Simulation summary

Compound  Space group  System  Theory  Proportion of states on the magnetic ions at that gap's poorer edge [%]
MnInO3  Cc  double counting: following, kelvin: 600  PBEsol+DMFT at 600 K  62
FeCa2SeCl4  P-1  double counting: following, kelvin: 600  PBEsol+DMFT at 600 K  87
FeMnNa4O6  C2  double counting: following, kelvin: 600  PBEsol+DMFT at 600 K  40
Cs2MnTiBr6  P4/mmm  double counting: following, kelvin: 600  PBEsol+DMFT at 600 K  87
VCrO3  P2/c  double counting: following, kelvin: 600  PBEsol+DMFT at 600 K  79
LaYNi2O6  R3  double counting: following, kelvin: 600  PBEsol+DMFT at 600 K  14
Rb2MnCl5  P4/nmm  double counting: following, kelvin: 600  PBEsol+DMFT at 600 K  41
BaCoO2  P3121  -  PBEsol+DMFT at 600 K  36